Computed values

Compound	System	Method	Remark	Result
α-cristobalite SiO₂(101) at a hydroxyl coverage of 4.9 nm⁻² (one OH per silanol Si)	reaction O-H* + TiCp(NMe2)3 → O-Ti(C5H5)(NMe2)2* + HNMe2 (first ligand exchange), slab area 1.63 nm² per cell	HSE06-D3(BJ)//r2SCAN+rVV10	not checked against measurements	energy change on reactant adsorption (adsorbed minus separated) -1.16 eV; ΔE from infinitely separated reactants to infinitely separated products -1.61 eV; ΔE from infinitely separated reactants to infinitely separated products for the best of the sites tested -1.74 eV; energy of reaction with all products still adsorbed, relative to the isolated reactants -1.23 eV
mono-F-terminated Si(111), one F per top-layer Si	etch step ClF(g) → Cl (on the site's own Si) + F (on the site's own Si), with the surface's Si-Si (the named bond) and Si-F parted, and Si-F formed (the first reaction of ClF near the Si-Si back bond of (*Si)3SiF), 1.15 nm^2 surface supercell	RPBE//r2SCAN+rVV10	not checked against measurements	energy of adsorption before the reaction step (negative if bound) 0.28 eV; energy of reaction, separated reactants to product -2.71 eV